Calculated properties

Within MS2, rhombohedral CoH6La (space group R-3m, #166) ((0001) in-plane biaxial strain of -1%) is found to have a cell volume per atom of 8 Å³ per atom. Within DFT-r2SCAN, tetragonal AgCuSe4SiZn (space group I-4, #82) ((100) in-plane biaxial strain of +1%) (remark: without LO-TO splitting) is found to have a highest phonon wavenumber at q = 0 (without LO–TO splitting) of 398 cm-1.